Compound  Space group  System  Method  Input bandgap (HSE06+SOC) [eV]
Cd2Sn2AsP3  C2, no. 5  -  r2SCAN's bands fitted to HSE06's (with spin-orbit coupling)  0.93
Cd2ZnTe3  Cc  -  r2SCAN's bands fitted to HSE06's (with spin-orbit coupling)  1.47
K2SO3  P-3m1  -  r2SCAN's bands fitted to HSE06's (with spin-orbit coupling)  6.37
Zn3BeTe4  I-42m  temperature: 900, bands: hse06, carriers: holes, doping: 19  r2SCAN's bands fitted to HSE06's (with spin-orbit coupling)  2.49
Cu2ZnSiTe2Se2  C2, no. 5  temperature: 600, bands: hse06, carriers: electrons, doping: 19  r2SCAN's bands fitted to HSE06's (with spin-orbit coupling)  1.36
MgHgCd2Se4  I-42m  -  r2SCAN's bands fitted to HSE06's (with spin-orbit coupling)  1.50
Y4In4O11  P1  -  r2SCAN's bands fitted to HSE06's (with spin-orbit coupling)  2.31
AgGa5Te8  P-42m  temperature: 600, bands: hse06, carriers: electrons, doping: 19  r2SCAN's bands fitted to HSE06's (with spin-orbit coupling)  0.85
Be2SnSiP4  I-4, no. 82  -  r2SCAN's bands fitted to HSE06's (with spin-orbit coupling)  1.60
ScSbS3  Pnma, no. 62  temperature: 900, bands: hse06, carriers: holes, doping: 19  r2SCAN's bands fitted to HSE06's (with spin-orbit coupling)  2.16
Ga2TeS2  I41md, no. 109  -  r2SCAN's bands fitted to HSE06's (with spin-orbit coupling)  2.87
Zn3TeS2  Cc  -  r2SCAN's bands fitted to HSE06's (with spin-orbit coupling)  2.40
Ba3In2O6  I4/mmm, no. 139  -  r2SCAN's bands fitted to HSE06's (with spin-orbit coupling)  2.10
K2Pd3Se4  Fddd  -  r2SCAN's bands fitted to HSE06's (with spin-orbit coupling)  1.45
wurtzite MgTe  P63mc  -  r2SCAN's bands fitted to HSE06's (with spin-orbit coupling)  3.08
Sr3ThSe7  Imm2, no. 44  -  r2SCAN's bands fitted to HSE06's (with spin-orbit coupling)  1.37
Hf2N2S  Immm, no. 71  -  r2SCAN's bands fitted to HSE06's (with spin-orbit coupling)  3.20
Cs2AgBiCl6 double perovskite  Fm-3m, no. 225  -  r2SCAN's bands fitted to HSE06's (with spin-orbit coupling)  2.36
MgCdZn2O4  Pc, no. 7  temperature: 900, bands: hse06, carriers: electrons, doping: 19  r2SCAN's bands fitted to HSE06's (with spin-orbit coupling)  2.60
C  Immm  -  r2SCAN's bands fitted to HSE06's (with spin-orbit coupling)  1.36
BaGe2  Pnma, no. 62  temperature: 600, bands: hse06, carriers: holes, doping: 19  r2SCAN's bands fitted to HSE06's (with spin-orbit coupling)  0.93
Ag2MgSnS4  P-42m, no. 111  -  r2SCAN's bands fitted to HSE06's (with spin-orbit coupling)  1.58
tetragonal TlInTe2  -  -  r2SCAN's bands fitted to HSE06's (with spin-orbit coupling)  0.84
InGeTe3  R-3, no. 148  temperature: 900, bands: hse06, carriers: electrons, doping: 19  r2SCAN's bands fitted to HSE06's (with spin-orbit coupling)  0.95
chalcopyrite MgSiP2  I-42d, no. 122  -  r2SCAN's bands fitted to HSE06's (with spin-orbit coupling)  2.00
hexagonal K3Sb  -  -  r2SCAN's bands fitted to HSE06's (with spin-orbit coupling)  1.01
PbAl2Te4  P4/nbm, no. 125  -  r2SCAN's bands fitted to HSE06's (with spin-orbit coupling)  1.19
Ag2MgSiSe4  I-42m, no. 121  -  r2SCAN's bands fitted to HSE06's (with spin-orbit coupling)  1.77
HfSnO4  P2/c, no. 13  temperature: 600, bands: hse06, carriers: electrons, doping: 19  r2SCAN's bands fitted to HSE06's (with spin-orbit coupling)  5.26
Bi2S3  Pnma, no. 62  -  r2SCAN's bands fitted to HSE06's (with spin-orbit coupling)  1.38
CdInSbTe  R3m, no. 160  -  r2SCAN's bands fitted to HSE06's (with spin-orbit coupling)  0.55
K2ZrTe3  P21/c, no. 14  -  r2SCAN's bands fitted to HSE06's (with spin-orbit coupling)  0.63